Simulation summary

Fr2NaMoI6 [#225] by r2SCAN+U+rVV10 -> mean Bader charge (Fr) 0.85 e, mean Bader charge (Na) 0.87 e, mean Bader charge (Mo) 1.29 e, mean Bader charge (I) -0.64 e
CePd5Al2 [#139] by r²SCAN -> mean Bader charge (Ce) 1.52 e, mean Bader charge (Pd) -1.07 e, mean Bader charge (Al) 1.92 e
GdSn3 [Pm-3m] by r²SCAN -> mean Bader charge (Gd) 1.41 e, mean Bader charge (Sn) -0.47 e
CaAg11Zn [#12] by r²SCAN -> mean Bader charge (Ca) 1.47 e, mean Bader charge (Ag) -0.16 e, mean Bader charge (Zn) 0.25 e
Zr3FeAl3Sn2 [#189] by r²SCAN -> mean Bader charge (Zr) 1.29 e, mean Bader charge (Fe) -2.86 e, mean Bader charge (Al) 0.99 e, mean Bader charge (Sn) -1.99 e
Ta2WCo9 [#123] by r²SCAN -> mean Bader charge (Ta) 1.27 e, mean Bader charge (W) 0.75 e, mean Bader charge (Co) -0.37 e
Nb6FeNi [I4/mmm] by r²SCAN -> mean Bader charge (Nb) 0.27 e, mean Bader charge (Fe) -0.67 e, mean Bader charge (Ni) -0.97 e
C13H13NO2S [#4] by r2SCAN+rVV10 -> mean Bader charge (C) 0.15 e, mean Bader charge (H) 0.11 e, mean Bader charge (O) -1.19 e, mean Bader charge (N) -1.27 e, mean Bader charge (S) 0.24 e